La2MgPd3Al4 (space group P-4m2) | DFT (r2SCAN) | mean Bader charge on lanthanum atoms 1.50 e | mean Bader charge on magnesium atoms 1.44 e | mean Bader charge on palladium atoms -2.42 e | mean Bader charge on aluminum atoms 0.71 e
Ca3Pt2Sb3 (space group Cmcm) | DFT (r2SCAN) | mean Bader charge on calcium atoms 1.40 e | mean Bader charge on platinum atoms -1.35 e | mean Bader charge on antimony atoms -0.51 e
CuCo3(PO4)4 (space group #6) | r2SCAN+U | mean Bader charge on copper atoms 1.40 e | mean Bader charge on cobalt atoms 1.85 e | mean Bader charge on phosphorus atoms 3.87 e | mean Bader charge on oxygen atoms -1.40 e
Si(PO4)(OH) (space group #15) | DFT (r2SCAN) | mean Bader charge on hydrogen atoms 0.65 e | mean Bader charge on silicon atoms 3.38 e | mean Bader charge on phosphorus atoms 3.94 e | mean Bader charge on oxygen atoms -1.59 e
K2Ag2SnS4 (space group P2/c) | r2SCAN+rVV10 | mean Bader charge on potassium atoms 0.83 e | mean Bader charge on silver atoms 0.34 e | mean Bader charge on tin atoms 1.56 e | mean Bader charge on sulfur atoms -0.98 e
YZr2Sn (space group Cmcm) | DFT (r2SCAN) | mean Bader charge on yttrium atoms 1.59 e | mean Bader charge on zirconium atoms 0.27 e | mean Bader charge on tin atoms -2.12 e
SrInTaO5 (space group C2/c) | DFT (r2SCAN) | mean Bader charge on strontium atoms 1.67 e | mean Bader charge on indium atoms 1.88 e | mean Bader charge on tantalum atoms 3.06 e | mean Bader charge on oxygen atoms -1.32 e
PtCu9Au2 (space group P4/mmm) | DFT (r2SCAN) | mean Bader charge on platinum atoms -0.70 e | mean Bader charge on copper atoms 0.21 e | mean Bader charge on gold atoms -0.57 e
La2CuMnS5 (space group Cmc21) | DFT (r2SCAN) | mean Bader charge on lanthanum atoms 1.92 e | mean Bader charge on copper atoms 0.57 e | mean Bader charge on manganese atoms 1.31 e | mean Bader charge on sulfur atoms -1.14 e
ordered K0.5Li0.5YSe2 (space group #63) | r2SCAN+rVV10 | mean Bader charge on potassium atoms 0.82 e | mean Bader charge on lithium atoms 0.86 e | mean Bader charge on yttrium atoms 1.97 e | mean Bader charge on selenium atoms -1.41 e
YCu3O4 (space group #223) | r2SCAN+U | mean Bader charge on yttrium atoms 2.25 e | mean Bader charge on copper atoms 0.89 e | mean Bader charge on oxygen atoms -1.23 e
Ba2IrS (space group #11) | r2SCAN+rVV10 | mean Bader charge on barium atoms 1.32 e | mean Bader charge on iridium atoms -1.20 e | mean Bader charge on sulfur atoms -1.44 e
YbFe2Al10 (space group Cmcm) | DFT (r2SCAN) | mean Bader charge on ytterbium atoms 1.30 e | mean Bader charge on iron atoms -3.63 e | mean Bader charge on aluminum atoms 0.60 e
InIrO4 (space group #14) | DFT (r2SCAN) | mean Bader charge on indium atoms 2.00 e | mean Bader charge on iridium atoms 2.10 e | mean Bader charge on oxygen atoms -1.03 e
Mg8RuAg2 (space group #12) | DFT (r2SCAN) | mean Bader charge on magnesium atoms 1.41 e | mean Bader charge on ruthenium atoms -5.53 e | mean Bader charge on silver atoms -2.89 e
AgMgGaSe3 (space group #8) | r2SCAN+rVV10 | mean Bader charge on silver atoms 0.32 e | mean Bader charge on magnesium atoms 1.64 e | mean Bader charge on gallium atoms 1.11 e | mean Bader charge on selenium atoms -1.02 e